r²SCAN gives an O atom (bonded to 1 In and 2 Ga; 3.82 Å from the defect) at an O vacancy (charge 0; the missing O was bonded to 1 In and 2 Ga; nearest metals Ga at 1.5 Å, Ga at 1.7 Å, In at 2.3 Å, In at 3.5 Å and In at 3.6 Å) in amorphous In-Ga mixed oxide with a molar In-to-Ga ratio of 1:1 (remark: not checked against measurements; a learned potential made the glass; with the core hole its sign may differ) an initial-state ΔBE(O 1s) vs. the O mean in the defect-free film of -0.04 eV and an initial-state O 1s core-level binding energy shift relative to the same atom in the defect-free structure of -0.08 eV.
r²SCAN gives an O atom (neighbours Ga at 1.96 Å (which has 4 O), In at 2.22 Å (5 O), In at 2.27 Å (5 O), In at 2.30 Å (6 O); 2.42 Å from the defect) at an O vacancy (charge +2; the missing O was bonded to 4 In; nearest metals In at 2.2 Å, In at 2.4 Å, In at 2.6 Å, Ga at 2.7 Å and In at 2.8 Å) in amorphous indium gallium zinc oxide with an atomic ratio of In:Ga:Zn = 2:3:1 (remark: not checked against measurements; a learned potential made the glass; without the cell's charged background, about 0.2 eV higher per unit of positive charge; with the core hole its sign may differ) an initial-state ΔBE(O 1s) vs. the O mean in the defect-free film of 0.99 eV and an initial-state O 1s core-level binding energy shift relative to the same atom in the defect-free structure of 0.86 eV.
r²SCAN gives an O atom (bonded to 2 In and 2 Ga; to 2 In and 1 Ga without the defect; 3.38 Å from the defect) at interstitial H (charge -1; as a hydroxyl; nearest metals Ga at 2.5 Å, In at 2.7 Å, Ga at 2.7 Å, In at 2.9 Å and Ga at 3.1 Å) in amorphous indium gallium zinc oxide with an atomic ratio of In:Ga:Zn = 3:1:1 (remark: not checked against measurements; a learned potential made the glass; it may ionize in a larger cell; metals trap two of the electrons, and in HSE06 such forms are almost never as stable as charge +1; includes a lasting rearrangement of the glass; without the cell's charged background, about 0.2 eV higher per unit of positive charge; with the core hole its sign may differ) an initial-state ΔBE(O 1s) vs. the O mean in the defect-free film of 0.01 eV and an initial-state O 1s core-level binding energy shift relative to the same atom in the defect-free structure of -0.53 eV.
r²SCAN gives an O atom (bonded to 2 Ga and 1 Zn; 2.72 Å from the defect) at an O vacancy holding two H (charge +2; as one H on metal and a hydroxyl; the missing O was bonded to 3 Ga; nearest metals Ga at 1.5 Å, Zn at 2.9 Å, Ga at 3.0 Å, Ga at 3.0 Å and Ga at 3.0 Å) in amorphous indium gallium zinc oxide with an atomic ratio of In:Ga:Zn = 1:4:1 (remark: not checked against measurements; a learned potential made the glass; includes a lasting rearrangement of the glass; without the cell's charged background, about 0.2 eV higher per unit of positive charge; with the core hole its sign may differ) an initial-state ΔBE(O 1s) vs. the O mean in the defect-free film of 0.39 eV and an initial-state O 1s core-level binding energy shift relative to the same atom in the defect-free structure of 0.07 eV.
r²SCAN gives an O atom (bonded to 3 In and 1 Ga; 3.88 Å from the defect) at an O vacancy (charge +2; the missing O was bonded to 3 In and 1 Ga; nearest metals In at 2.0 Å, In at 2.0 Å, Ga at 2.2 Å, In at 2.6 Å and Ga at 3.7 Å) in amorphous In-Ga oxide (In:Ga = 3:1) (remark: not checked against measurements; a learned potential made the glass; without the cell's charged background, about 0.2 eV higher per unit of positive charge; with the core hole its sign may differ) an initial-state ΔBE(O 1s) vs. the O mean in the defect-free film of 0.81 eV and an initial-state O 1s core-level binding energy shift relative to the same atom in the defect-free structure of -0.15 eV.
r²SCAN predicts that an O atom (bonded to 4 In; 2.59 Å from the defect) at an O vacancy (charge 0; the missing O was bonded to 3 In and 1 Zn; nearest metals In at 1.6 Å, Zn at 1.8 Å, In at 2.0 Å, In at 2.9 Å and In at 3.7 Å) in amorphous In-Zn oxide (In:Zn = 2:1) (remark: not checked against measurements; a learned potential made the glass; includes a lasting rearrangement of the glass; with the core hole its sign may differ) has an initial-state ΔBE(O 1s) vs. the O mean in the defect-free film of -0.09 eV and an initial-state O 1s core-level binding energy shift relative to the same atom in the defect-free structure of 0.19 eV.
r²SCAN gives an O atom (neighbours Ga at 1.88 Å (which has 4 O), In at 2.06 Å (4 O), In at 2.08 Å (5 O); 2.71 Å from the defect) at an O vacancy holding one H (charge +1; as H on metal; the missing O was bonded to 4 In; nearest metals In at 2.2 Å, In at 2.2 Å, In at 2.5 Å, In at 2.6 Å and Ga at 3.6 Å) in amorphous In-Ga mixed oxide with a molar In-to-Ga ratio of 2:1 (remark: not checked against measurements; a learned potential made the glass; without the cell's charged background, about 0.2 eV higher per unit of positive charge; with the core hole its sign may differ) an initial-state ΔBE(O 1s) vs. the O mean in the defect-free film of 0.14 eV and an initial-state O 1s core-level binding energy shift relative to the same atom in the defect-free structure of 0.45 eV.
r²SCAN predicts that an O atom (bonded to 1 In, 1 Ga and 1 Zn; 2.84 Å from the defect) at interstitial H (charge -1; as H on metal; nearest metals Zn at 1.6 Å, Zn at 1.7 Å, Ga at 3.0 Å, Ga at 3.1 Å and Zn at 3.6 Å) in amorphous indium gallium zinc oxide with an atomic ratio of In:Ga:Zn = 1:1:4 (remark: not checked against measurements; a learned potential made the glass; usually not the lowest form at this charge; without the cell's charged background, about 0.2 eV higher per unit of positive charge; with the core hole its sign may differ) has an initial-state ΔBE(O 1s) vs. the O mean in the defect-free film of -0.15 eV and an initial-state O 1s core-level binding energy shift relative to the same atom in the defect-free structure of 0.20 eV.
r²SCAN predicts that an O atom (bonded to 1 In and 2 Ga; 3.79 Å from the defect) at interstitial H (charge -1; as a hydroxyl; nearest metals Ga at 2.5 Å, Ga at 2.6 Å, In at 2.9 Å, In at 3.1 Å and Ga at 3.3 Å) in amorphous In-Ga mixed oxide with a molar In-to-Ga ratio of 1:2 (remark: not checked against measurements; a learned potential made the glass; it may ionize in a larger cell; metals trap two of the electrons, and in HSE06 such forms are almost never as stable as charge +1; without the cell's charged background, about 0.2 eV higher per unit of positive charge; with the core hole its sign may differ) has an initial-state ΔBE(O 1s) vs. the O mean in the defect-free film of 0.31 eV and an initial-state O 1s core-level binding energy shift relative to the same atom in the defect-free structure of 0.32 eV.
r²SCAN predicts that an O atom (bonded to 3 Ga; 2.60 Å from the defect) at interstitial H (charge -1; as H on metal; nearest metals Ga at 1.6 Å, Ga at 2.5 Å, Zn at 2.6 Å, Ga at 2.9 Å and Ga at 3.1 Å) in amorphous Ga-Zn mixed oxide with a molar Ga-to-Zn ratio of 2:1 (remark: not checked against measurements; a learned potential made the glass; usually not the lowest form at this charge; without the cell's charged background, about 0.2 eV higher per unit of positive charge; with the core hole its sign may differ) has an initial-state ΔBE(O 1s) vs. the O mean in the defect-free film of -0.38 eV and an initial-state O 1s core-level binding energy shift relative to the same atom in the defect-free structure of -0.76 eV.
r²SCAN gives an O atom (bonded to 2 Ga and 1 Zn; 2.91 Å from the defect) at an O vacancy with one H 3.5 Å away (charge -1; as H on metal; the missing O was bonded to 1 In, 1 Ga and 1 Zn; the metals nearest to the vacant site are Zn at 1.7 Å, In at 1.9 Å, In at 2.4 Å, Zn at 3.3 Å and In at 3.4 Å) in amorphous In-Ga-Zn oxide (In:Ga:Zn = 2:1:2) (remark: not checked against measurements; a learned potential made the glass; it may ionize in a larger cell; metals trap two of the electrons, and in HSE06 such forms are almost never as stable as charge +1; without the cell's charged background, about 0.2 eV higher per unit of positive charge; with the core hole its sign may differ) an initial-state ΔBE(O 1s) vs. the O mean in the defect-free film of 0.30 eV and an initial-state O 1s core-level binding energy shift relative to the same atom in the defect-free structure of -0.10 eV.
r²SCAN gives an O atom (bonded to 2 Ga and 1 Zn; 2.78 Å from the defect) at an O vacancy holding one H (charge -1; as H on metal; the missing O was bonded to 3 Ga; nearest metals Ga at 1.8 Å, Ga at 1.8 Å, Ga at 2.5 Å, Ga at 3.4 Å and Ga at 3.7 Å) in amorphous Ga-Zn oxide (Ga:Zn = 5:1) (remark: not checked against measurements; a learned potential made the glass; metals trap two of the electrons; without the cell's charged background, about 0.2 eV higher per unit of positive charge; with the core hole its sign may differ) an initial-state ΔBE(O 1s) vs. the O mean in the defect-free film of 0.17 eV and an initial-state O 1s core-level binding energy shift relative to the same atom in the defect-free structure of -0.06 eV.
r²SCAN gives an O atom (neighbours Ga at 1.82 Å (which has 4 O), Ga at 1.86 Å (4 O), Zn at 2.05 Å (4 O); 2.8 Å from the defect) at an O vacancy with one H 3.3 Å away (charge -1; as H on metal; the missing O was bonded to 2 Ga and 1 Zn; the metals nearest to the vacant site are In at 1.5 Å, Ga at 1.8 Å, Zn at 2.1 Å, In at 3.2 Å and Ga at 3.3 Å) in amorphous indium gallium zinc oxide with an atomic ratio of In:Ga:Zn = 1:2:1 (remark: not checked against measurements; a learned potential made the glass; metals trap two of the electrons, and in HSE06 such forms are almost never as stable as charge +1; without the cell's charged background, about 0.2 eV higher per unit of positive charge; with the core hole its sign may differ) an initial-state ΔBE(O 1s) vs. the O mean in the defect-free film of -0.33 eV and an initial-state O 1s core-level binding energy shift relative to the same atom in the defect-free structure of -0.92 eV.
r²SCAN predicts that an O atom (bonded to 3 In; to 3 In and 1 Zn without the defect; 2.98 Å from the defect) at an O vacancy (charge +2; the missing O was bonded to 2 In and 1 Zn; nearest metals Zn at 1.9 Å, In at 2.2 Å, In at 2.3 Å, In at 3.2 Å and In at 3.5 Å) in amorphous indium gallium zinc oxide with an atomic ratio of In:Ga:Zn = 10:1:1 (remark: not checked against measurements; a learned potential made the glass; without the cell's charged background, about 0.2 eV higher per unit of positive charge; with the core hole its sign may differ) has an initial-state ΔBE(O 1s) vs. the O mean in the defect-free film of 0.44 eV and an initial-state O 1s core-level binding energy shift relative to the same atom in the defect-free structure of 0.13 eV.
r²SCAN gives an O atom (bonded to 2 In and 1 Zn; to 3 In and 1 Zn without the defect; 3.96 Å from the defect) at an O vacancy (charge +2; the missing O was bonded to 2 In and 1 Zn; nearest metals Zn at 2.3 Å, In at 2.5 Å, In at 2.9 Å, Zn at 3.2 Å and In at 3.2 Å) in amorphous In-Zn mixed oxide with a molar In-to-Zn ratio of 5:1 (remark: not checked against measurements; a learned potential made the glass; without the cell's charged background, about 0.2 eV higher per unit of positive charge; with the core hole its sign may differ) an initial-state ΔBE(O 1s) vs. the O mean in the defect-free film of -0.43 eV and an initial-state O 1s core-level binding energy shift relative to the same atom in the defect-free structure of -0.27 eV.
r²SCAN predicts that an O atom (bonded to 1 Ga and 2 Zn; 1.60 Å from the defect) at interstitial H (charge +1; as a hydroxyl; nearest metals Ga at 2.5 Å, In at 2.7 Å, Zn at 2.7 Å, Zn at 2.7 Å and Zn at 2.9 Å) in amorphous In-Ga-Zn oxide (In:Ga:Zn = 1:1:2) (remark: not checked against measurements; a learned potential made the glass; without the cell's charged background, about 0.2 eV higher per unit of positive charge; with the core hole its sign may differ) has an initial-state ΔBE(O 1s) vs. the O mean in the defect-free film of 0.10 eV and an initial-state O 1s core-level binding energy shift relative to the same atom in the defect-free structure of 0.25 eV.
r²SCAN gives an O atom (bonded to 2 In and 2 Zn; to 1 In and 2 Zn without the defect; 2.86 Å from the defect) at interstitial H (charge -1; as H on metal; nearest metals In at 1.8 Å, In at 1.9 Å, Zn at 2.9 Å, Zn at 3.0 Å and Zn at 3.2 Å) in amorphous In-Zn mixed oxide with a molar In-to-Zn ratio of 1:1 (remark: not checked against measurements; a learned potential made the glass; usually not the lowest form at this charge; without the cell's charged background, about 0.2 eV higher per unit of positive charge; with the core hole its sign may differ) an initial-state ΔBE(O 1s) vs. the O mean in the defect-free film of -0.03 eV and an initial-state O 1s core-level binding energy shift relative to the same atom in the defect-free structure of -0.11 eV.
r²SCAN predicts that an O atom (bonded to 1 Ga and 3 Zn; 2.99 Å from the defect) at interstitial H (charge -1; as a hydroxyl; nearest metals Zn at 2.3 Å, Zn at 2.5 Å, Ga at 2.6 Å, Ga at 2.6 Å and Zn at 2.7 Å) in amorphous In-Ga-Zn oxide (In:Ga:Zn = 1:3:6) (remark: not checked against measurements; a learned potential made the glass; it may ionize in a larger cell; metals trap two of the electrons, and in HSE06 such forms are almost never as stable as charge +1; without the cell's charged background, about 0.2 eV higher per unit of positive charge; with the core hole its sign may differ) has an initial-state ΔBE(O 1s) vs. the O mean in the defect-free film of 0.14 eV and an initial-state O 1s core-level binding energy shift relative to the same atom in the defect-free structure of -0.14 eV.
r²SCAN gives an O atom (neighbours Ga at 1.85 Å (which has 4 O), Ga at 1.89 Å (4 O), Ga at 1.89 Å (4 O)) in amorphous In-Ga oxide (In:Ga = 1:5) (defect-free, quenched sample 4) (remark: not checked against measurements; a learned potential made the glass) an initial-state ΔBE(O 1s) vs. the O mean in the defect-free film of 0.28 eV.
r²SCAN predicts that an O atom (bonded to 1 In and 3 Zn; 2.52 Å from the defect) at an O vacancy holding one H (charge -1; as H on metal; the missing O was bonded to 2 In and 2 Zn; nearest metals Zn at 2.1 Å, In at 2.2 Å, In at 2.3 Å, Zn at 2.8 Å and Zn at 3.0 Å) in amorphous In-Zn mixed oxide with a molar In-to-Zn ratio of 1:3 (remark: not checked against measurements; a learned potential made the glass; it may ionize in a larger cell; metals trap two of the electrons, and in HSE06 such forms are almost never as stable as charge +1; without the cell's charged background, about 0.2 eV higher per unit of positive charge; with the core hole its sign may differ) has an initial-state ΔBE(O 1s) vs. the O mean in the defect-free film of 0.51 eV and an initial-state O 1s core-level binding energy shift relative to the same atom in the defect-free structure of 0.32 eV.
r²SCAN predicts that an O atom (bonded to 2 In, 1 Ga and 1 Zn; 3.74 Å from the defect) at interstitial H (charge -1; as H on metal; nearest metals In at 1.9 Å, In at 2.0 Å, In at 3.0 Å, Zn at 3.5 Å and Zn at 3.6 Å) in amorphous In-Ga-Zn oxide (In:Ga:Zn = 2:1:3) (remark: not checked against measurements; a learned potential made the glass; usually not the lowest form at this charge; includes a lasting rearrangement of the glass; without the cell's charged background, about 0.2 eV higher per unit of positive charge; with the core hole its sign may differ) has an initial-state ΔBE(O 1s) vs. the O mean in the defect-free film of 0.05 eV and an initial-state O 1s core-level binding energy shift relative to the same atom in the defect-free structure of 0.06 eV.
r²SCAN gives an O atom (bonded to 3 In; 2.97 Å from the defect) at an O vacancy (charge +2; the missing O was bonded to 3 In and 1 Zn; nearest metals In at 2.3 Å, In at 2.3 Å, Zn at 2.5 Å, In at 2.5 Å and Ga at 3.4 Å) in amorphous indium gallium zinc oxide with an atomic ratio of In:Ga:Zn = 3:2:1 (remark: not checked against measurements; a learned potential made the glass; includes a lasting rearrangement of the glass; without the cell's charged background, about 0.2 eV higher per unit of positive charge; with the core hole its sign may differ) an initial-state ΔBE(O 1s) vs. the O mean in the defect-free film of -0.58 eV and an initial-state O 1s core-level binding energy shift relative to the same atom in the defect-free structure of 0.01 eV.
r²SCAN gives an O atom (bonded to 1 Ga and 2 Zn; 3.03 Å from the defect) at interstitial H (charge +1; as a hydroxyl; nearest metals Zn at 2.4 Å, Zn at 2.4 Å, Zn at 2.5 Å, Zn at 2.5 Å and Zn at 2.7 Å) in amorphous Ga-Zn oxide (Ga:Zn = 1:5) (remark: not checked against measurements; a learned potential made the glass; without the cell's charged background, about 0.2 eV higher per unit of positive charge; with the core hole its sign may differ) an initial-state ΔBE(O 1s) vs. the O mean in the defect-free film of 0.07 eV and an initial-state O 1s core-level binding energy shift relative to the same atom in the defect-free structure of 0.14 eV.
r²SCAN predicts that an O atom (bonded to 1 In, 1 Ga and 1 Zn; 2.92 Å from the defect) at an O vacancy holding one H (charge +1; as H on metal; the missing O was bonded to 1 In, 1 Ga and 1 Zn; nearest metals Zn at 1.8 Å, In at 2.0 Å, Ga at 2.5 Å, Ga at 3.3 Å and In at 3.7 Å) in InGaZnO₄ quenched into the amorphous state at 3 K ps⁻¹ (remark: not checked against measurements; a learned potential made the glass; without the cell's charged background, about 0.2 eV higher per unit of positive charge; with the core hole its sign may differ) has an initial-state ΔBE(O 1s) vs. the O mean in the defect-free film of 0.06 eV and an initial-state O 1s core-level binding energy shift relative to the same atom in the defect-free structure of -0.13 eV.
r²SCAN gives an O atom (bonded to 4 In; 3.28 Å from the defect) at interstitial H (charge +1; as a hydroxyl; nearest metals In at 2.4 Å, In at 2.6 Å, In at 2.7 Å, In at 2.9 Å and In at 3.0 Å) in am-In₂O₃ (remark: not checked against measurements; a learned potential made the glass; without the cell's charged background, about 0.2 eV higher per unit of positive charge; with the core hole its sign may differ) an initial-state ΔBE(O 1s) vs. the O mean in the defect-free film of 0.47 eV and an initial-state O 1s core-level binding energy shift relative to the same atom in the defect-free structure of 0.12 eV.
r²SCAN predicts that an O atom (bonded to 3 Ga and 1 Zn; 3.32 Å from the defect) at an O vacancy (charge +2; the missing O was bonded to 2 Ga and 1 Zn; nearest metals Zn at 1.8 Å, Ga at 2.0 Å, Ga at 2.4 Å, Ga at 3.0 Å and Zn at 3.2 Å) in amorphous Ga-Zn mixed oxide with a molar Ga-to-Zn ratio of 1:1 (remark: not checked against measurements; a learned potential made the glass; without the cell's charged background, about 0.2 eV higher per unit of positive charge; with the core hole its sign may differ) has an initial-state ΔBE(O 1s) vs. the O mean in the defect-free film of 0.84 eV and an initial-state O 1s core-level binding energy shift relative to the same atom in the defect-free structure of -0.22 eV.
r²SCAN gives an O atom (bonded to 4 Ga; to 3 Ga without the defect; 2.85 Å from the defect) at interstitial H (charge -1; as a hydroxyl; nearest metals Ga at 2.4 Å, Ga at 2.5 Å, Ga at 2.7 Å, Ga at 2.7 Å and Ga at 2.8 Å) in am-Ga₂O₃ (remark: not checked against measurements; a learned potential made the glass; metals trap two of the electrons; without the cell's charged background, about 0.2 eV higher per unit of positive charge; with the core hole its sign may differ) an initial-state ΔBE(O 1s) vs. the O mean in the defect-free film of -0.01 eV and an initial-state O 1s core-level binding energy shift relative to the same atom in the defect-free structure of 0.07 eV.